Simulation summary

Nd2W2O7(TeO3)2 [P-1] / r2SCAN / conduction-band effective mass: 4.60 mₑ
2H-GaAgO2 [P63/mmc] / r2SCAN / conduction-band effective mass: 0.36 mₑ